| compound | case | functional | remark | result |
|---|---|---|---|---|
| methylated amorphous SiO2 (a model of SiOCH), with 2.8 Si-CH3 and 1.4 OH per nm² | reaction Hacac → acac* + H* (by O-H scission, opening one of the surface's Si-O bonds; Hacac = acetylacetone (enol)), 1.45 nm² cell | r²SCAN+rVV10 | one patch of a glass that a learned potential made; the slab may have a lower form | H–O bond length of the newly formed bond in the product 0.96 Å; O–Si bond length of the newly formed bond in the product 1.74 Å |
| a-HfO2 slab with 6.7 surface OH per nm² | reaction C2H5* → C2H4 + H* at a full inhibitor layer of iodoethane (bound by EtI → C2H5* + I*; 1.7 per nm²), lateral cell area: 1.19 nm² | r²SCAN+rVV10 | one patch of a glass that a learned potential made | H–O bond length of the newly formed bond in the product 0.97 Å |
| a-Al2O3 slab with 7.2 surface OH per nm² | reaction ethanedithiol → C2H5S2* + H* (by S-H scission; ethanedithiol = 1,2-ethanedithiol), lateral cell area: 1.11 nm² | r²SCAN+rVV10 | one patch of a glass that a learned potential made; the slab has a lower form | H–O bond length of the newly formed bond in the product 0.98 Å; S–Al bond length of the newly formed bond in the product 2.26 Å |